Calculated properties

r2SCAN gives CuNiCo (space group P3m1) a spectral reflectance R(λ) at 450 nm of 61 %, a spectral reflectance R(λ) at 550 nm of 67 %, a spectral reflectance R(λ) at 633 nm of 70 % and a spectral reflectance R(λ) at 650 nm of 70 %.

r2SCAN predicts that Zn4Ag2Cu (space group C2/m) has a spectral reflectance R(λ) at 450 nm of 72 %, a spectral reflectance R(λ) at 550 nm of 80 %, a spectral reflectance R(λ) at 633 nm of 81 % and a spectral reflectance R(λ) at 650 nm of 81 %.

r2SCAN predicts that Al4AuRh3 (space group P4/mmm) has a spectral reflectance R(λ) at 450 nm of 47 %, a spectral reflectance R(λ) at 550 nm of 51 %, a spectral reflectance R(λ) at 633 nm of 58 % and a spectral reflectance R(λ) at 650 nm of 60 %.

r2SCAN predicts that MnPdAs (space group P-62m) has a spectral reflectance R(λ) at 450 nm of 42 %, a spectral reflectance R(λ) at 550 nm of 45 %, a spectral reflectance R(λ) at 633 nm of 51 % and a spectral reflectance R(λ) at 650 nm of 51 %.

r2SCAN predicts that Zn3Cu2Ca (space group P6/mmm) has a spectral reflectance R(λ) at 450 nm of 47 %, a spectral reflectance R(λ) at 550 nm of 76 %, a spectral reflectance R(λ) at 633 nm of 80 % and a spectral reflectance R(λ) at 650 nm of 80 %.

r2SCAN gives SnZnAu14 (space group P4/mmm) a spectral reflectance R(λ) at 450 nm of 50 %, a spectral reflectance R(λ) at 550 nm of 65 %, a spectral reflectance R(λ) at 633 nm of 77 % and a spectral reflectance R(λ) at 650 nm of 79 %.

r2SCAN+rVV10 gives Th6Si2PTe3 (space group C2/m) a spectral reflectance R(λ) at 450 nm of 33 %, a spectral reflectance R(λ) at 550 nm of 29 %, a spectral reflectance R(λ) at 633 nm of 27 % and a spectral reflectance R(λ) at 650 nm of 27 %.

r2SCAN gives Cu2Ba (space group P6/mmm) a spectral reflectance R(λ) at 450 nm of 51 %, a spectral reflectance R(λ) at 550 nm of 47 %, a spectral reflectance R(λ) at 633 nm of 53 % and a spectral reflectance R(λ) at 650 nm of 54 %.